compound & symmetry & case & theory & remark & top zone-centre optical mode [1/cm] \\
\hline
CoNiCuAl2 & P3m1 & +4.5% shear strain between [0001] and [1-100] & EAM (force field) & without LO-TO splitting & 334 \\
monoclinic AgO₃Se & P2₁/m & +4.5% equibiaxial strain in (001), other strain components zero & MACE-MPA-0 (machine-learned potential) & without LO-TO splitting & 815 \\
tetragonal ordered Mg₀.₅Hg₀.₅SnP₂ & I4̄ & - & vdW-DF-cx & without LO-TO splitting & 370 \\
HfTiVN3 & P3m1 & - & HSE06 & without LO-TO splitting & 587 \\
rhombohedral CdS₃Sn & R3̄ & - & LDA & without LO-TO splitting & 341 \\
orthorhombic O₃Sr₂Zn & Pnma & - & r2SCAN & without LO-TO splitting & 530 \\
tetragonal O₁₀Pb₄Zr₃ & I4/mmm & in the unit cell of Ba₄Zr₃O₁₀ & r2SCAN & without LO-TO splitting & 652 \\
chalcopyrite AgInS₂ & I4̄2d & sheared by +1.5% between the [100] and [001] axes & B3LYP & without LO-TO splitting & 315 \\
cotunnite-type H₂Mg & - & - & r2SCAN & without LO-TO splitting & 1304 \\
monoclinic La₄N₂Se₃ & C2/c & - & PET-OMAD-S (machine-learned potential) & without LO-TO splitting & 460 \\
Co4Pt5 & I4/mmm & - & MACE-MPA-0 (machine-learned potential) & without LO-TO splitting & 190 \\
trigonal Cd₅MgS₃Se₃ & P3m1 & - & r2SCAN & without LO-TO splitting & 323 \\
Cd3SnTe4 & I-42m & - & LDA & without LO-TO splitting & 154 \\
monoclinic Mg₂N₃Nb & C2/c & - & r2SCAN & without LO-TO splitting & 795 \\
monoclinic I₄KRb₂Tl & P2/m & - & PBEsol & without LO-TO splitting & 109 \\
tetragonal AgKSe & P4/nmm & sheared by +5.4% between the [001] and [110] axes & HSE06 & without LO-TO splitting & 146 \\